Computed values

Compound  Space group  Functional  Result  lab value
La2Ta3O8S2  Pnnm, No. 58  r2SCAN  energy of formation -3.10 eV per atom  -
moganite (SiO2)  C2/c  HSE06  calculated band gap 7.77 eV  SiO2 (quartz, P3121): band gap = 9.0 eV (approximate)
SnTaS3 (tin tantalum sulfide)  Pnma, No. 62  r2SCAN  density 5.83 g/cm³; energy above competing phases 63 meV/atom; cohesive energy 4.87 eV/atom; states at Fermi level 0.38 per eV per atom  -
Dy2Al2TeSe5  Amm2, No. 38  r2SCAN+D4  shear modulus 39 GPa; Young's modulus 102 GPa  -